DFT results

cluster of 6 Bi atoms on Ti(0001), no reaction with the surface | RPBE (remark: the same calculation in r2SCAN+rVV10 missed its lab check; a larger cell may hold a lower, longer shape; the slab's magnetism may be an artefact) | energy of the heaped or upright form less the flat-lying form: 5.31 eV
*Al(C2H5)3Cl → *Al(C2H5)3 + *Cl on the Al/Co-terminated CoAl(110) facet | r2SCAN+rVV10//rev-vdW-DF2 (remark: the same calculation in rev-vdW-DF2 missed its lab check; the slab's lower magnetic state isn't used) | forward activation barrier from the adsorbed reactant: 0.02 eV
α-cristobalite SiO2(101) surface with 4.9 NH2/nm², gain peak (mostly the umbrella of CH3 bonded to Si) in the infrared difference spectrum (after less before, reacting groups only, field normal to the surface, 20 cm-1 line width) of the step N-H* + SiMe3(NMe2) → N-SiMe3* + HNMe2, cell area 1.6 nm² | r2SCAN+rVV10 (remark: such values missed their lab check in r2SCAN+rVV10; one of several forms of this termination; the product may have lower forms) | vibrational frequency in the harmonic approximation: 1262 1/cm
hydrogen incorporated at one Si lattice site 6.1 Å beneath the CoSi2(111) surface (Si-terminated), H sits at the side of the vacancy, whose formation is included | BEEF-vdW on rescaled rev-vdW-DF2 geometries (remark: the same calculation in rev-vdW-DF2 missed its lab check on pure metals; the thin clean slab is slightly more stable with its upper planes slid) | substitution energy (H taken from gaseous ½ H2, Si returned to solid Si): 2.18 eV
H-terminated Si0.5Ge0.5(001)-(2×1) apart from the reaction site, pseudomorphically strained to Si (−2.0%), reaction SiHCl3(g) → SiHCl2* + Cl* (dissociative adsorption) at the two atoms of one dimer (bare Ge and bare Ge), 2.36 nm² surface cell | transition-state theory on HSE06-D3(BJ)//r2SCAN+rVV10 with a ωB97M-V cluster correction (remark: r2SCAN+rVV10 missed its lab check on barriers; one random arrangement of the alloy) | log rate (base 10, s⁻¹ per free site) with the gas at 1 Torr as the initial state, at 400 °C: 0.4 | log rate (base 10, s⁻¹ per free site) with the gas at 1 Torr as the initial state, at 600 °C: 0.6 | log rate (base 10, s⁻¹ per free site) with the gas at 1 Torr as the initial state, at 800 °C: 0.7 | log rate (base 10, s⁻¹ per free site) with the gas at 1 Torr as the initial state, at 1000 °C: 0.9 | log₁₀ of the first-order rate constant for reaction from the adsorbed state, in s⁻¹, at 400 °C: 7.2 | log₁₀ of the first-order rate constant for reaction from the adsorbed state, in s⁻¹, at 600 °C: 8.2
conversion of H2O* + O* into 2 OH* on the Mo(111) slab | harmonic transition-state theory on r2SCAN+rVV10//rev-vdW-DF2 (remark: the same calculation in rev-vdW-DF2 missed its lab check on barriers) | log10(k_rev/s⁻¹) at 300 °C, per site at unit coverages: 8.7
H* + TaCl5* → HCl* + TaCl4* on Al-terminated Al3Ta(110) | rev-vdW-DF2 (remark: this method puts whole depositions too far uphill; the program warned about an electronic state) | ΔE of reaction with adsorbates at infinite separation: 0.32 eV
tetragonal BaTiO3, hydrogen-for-oxygen substitution, lattice site of multiplicity 1 and Wyckoff letter b, bonded to 2 Ti, bond lengths averaging 2.05 Å | HSE06 (remark: the perfect host is probably unstable at 0 K; this method missed its lab check on levels) | zero-phonon energy for hole capture at a centre of charge 0: 3.10 eV | lattice relaxation energy for hole capture by the 0 charge state: 1.05 eV | average phonon energy ⟨ħω⟩ for hole trapping at a defect of charge 0: 80 meV | lower bound on the HR factor for hole capture at charge 0: 13.1 | classical activation barrier to radiationless hole capture at a centre of charge 0: 1.01 eV | Eem (radiative h⁺ capture, initial charge 0): 2.05 eV
TaCl5 adsorbed on bare Ir(111), coverage 0.98 per nm², intact | vdW-DF2 (remark: the same calculation in r2SCAN+rVV10 missed its lab check) | Ead (negative values indicate attraction to the surface): -0.99 eV
aqueous oxidation of the Si-Si bond of Si(OSiH3)3-SiH3 (a cluster model of silicon under its native oxide) by H2O2, one-step oxidation pathway at c_etchant = 1 M, model with 3 additional explicit H₂O | LC-ωPBE-D3(BJ)/SMD//B3LYP-D4 (remark: this method missed its lab check) | ΔG‡(25 °C, largest rise from reactants or any earlier minimum): 134.7 kJ mol⁻¹ | per-bond log10 TST rate (rate in s⁻¹) for 1 M etchant at T = 25 °C: -10.8
B2 YIn [Pm-3m], r2SCAN structure | HSE06 | product of bulk resistivity and electron mean free path, ρ₀λ, for constant mean free path: 21.2 ×10⁻¹⁶ Ω m²
hydroxylated monoclinic HfO2(-111) surface (2.3 terminal OH/nm², 2.3 bridging OH/nm²), C atom (in C12H30HfN3; bonded to 2 H, N, C and Hf) of the adsorbed product of the step O-H* + Hf(NEt2)4 → O-Hf(NEt2)3* + HNEt2, at a coverage of 0.76/nm² | r2SCAN ΔSCF on r2SCAN+rVV10 geometries (remark: not checked against measurements; the product may have lower forms) | core-level C 1s binding-energy shift (relative to C bonded to 2 H, N and C in gaseous Hf(NEt2)4): 0.09 eV | initial-state part of the C 1s shift (relative to C bonded to 2 H, N and C in gaseous Hf(NEt2)4): 1.23 eV | final-state (screening) part of the C 1s shift (relative to C bonded to 2 H, N and C in gaseous Hf(NEt2)4): -1.14 eV
RuO4 adsorption on clean Ia-3 In2O3(111), adsorbed without dissociation, 0.56/nm² | r2SCAN+rVV10 (remark: the gap nearly closes, so it's sensitive to the cell and method) | substrate deformation energy E_def,sub: 0.10 eV | adsorbate preparation energy: 0.39 eV | adsorbate-surface interaction energy E_int at the adsorbed geometry: -1.68 eV | ΔEc,nl on adsorption (nonlocal dispersion term): -0.35 eV | zero-point vibrational energy difference upon adsorption: 0.02 eV | highest harmonic vibrational frequency of the adsorbate: 962 1/cm
low-density non-crystalline InGaZnO4 (mass density 5.24 g/cm³), In atom (bonded to 4 O; 3.94 Å from the defect) at an O vacancy (charge 0; the missing O was bonded to 1 In, 1 Ga and 1 Zn; nearest metals Zn at 1.7 Å, In at 1.7 Å, Ga at 2.8 Å, In at 3.1 Å and Ga at 3.3 Å) | r2SCAN (remark: such values missed their lab check, which had only other elements; a learned potential made the glass; the sign means little, as η is near 1) | ¹¹⁵In C_Q: 285 MHz | electric field gradient asymmetry parameter: 0.90
an extra Al atom in amorphous Sc2O3, mean over cells' lowest sites | r2SCAN+rVV10 on r2SCAN geometries (remark: not checked against measurements; a learned potential made the glass; charge or spin leaves the guest in some cells; a charge between them is left out, as it didn't stay on the guest) | (3+/+) transition level above the valence band: 3.67 eV
La/Ta-codoped HfO2 in the antipolar Pbca phase, 12.5 cation% La and 12.5 cation% Ta, σ = 0, single SQS configuration, Hf24La4Ta4O64 | HSE06 on r2SCAN+rVV10 geometries (remark: not checked against measurements; the polar phase is strongly distorted) | highest occupied level relative to that of the polar Pca2_1 phase, aligned at the anions: 0.15 eV | conduction band minimum relative to that of the polar Pca21 phase (aligned at the anions): -0.36 eV